Calculated properties

Within r2SCAN on HSE06 geometries, the Mn_Ge defect in diamond-cubic germanium (Fd3̄m, #227) (at the measured lattice, charge -1, spin 2, about Cs symmetry, nucleus: Ge with 3 Ge at 2.43 to 2.44 Å and 1 Mn at 2.46 Å, 2.46 Å from the atom with the most spin) (remark: the isotropic part lacks core polarization) is found to have a ⁷³Ge Fermi contact hyperfine interaction of 1.66 MHz and a ⁷³Ge dipolar hyperfine constant T (A∥ = a_iso + 2T) of 0.33 MHz.
Within PBEsol on HSE06 geometries, the C_O–C_O center in sapphire (aluminium oxide) (charge -1, spin 1/2, about C1 symmetry, nucleus: C with 1 C at 1.59 Å and 3 Al at 1.94 to 1.99 Å, part of the defect and with the most spin) is found to have an isotropic HFCC for ¹³C of 37.6 MHz, a dipolar ¹³C hyperfine coupling constant T (A∥ = a_iso + 2T) of 44.4 MHz and a N↑ − N↓ in the atom's Voronoi cell of 0.473 electrons.
Within ωB97M-V/SMD//B3LYP-D4 with no outer waters, aqueous [Fe(C6H5O7)(OH)(H2O)2]²⁻ (octahedral, quintet, ligand bound by 1 alcohol OH and 2 carboxyl O, protonated at coordinated alcohol O; ligand, in any protonation state: citrate) is found to have an IAO partial charge of Fe of 1.38 e, a q_IAO(cit) of -2.71 e, an average IAO charge per water ligand of 0.06 e, an IAO charge on the hydroxide ligand of -0.79 e, a max q_IAO(H) of 0.428 e and a Fe atomic spin density of 3.76.
Within PBEsol on HSE06 geometries, the Ca_Ga–Mn_Ga center in wurtzite gallium mononitride (P6₃mc, #186) (charge -1, spin 2, about Cs symmetry, nucleus: Ga with 4 N at 1.91 to 1.97 Å, 3.22 Å from the atom with the most spin, mean of 2 alike) (remark: the sign means little, as η is near 1) is found to have a ⁶⁹Ga nuclear quadrupole coupling eQV_zz/h of 9.50 MHz.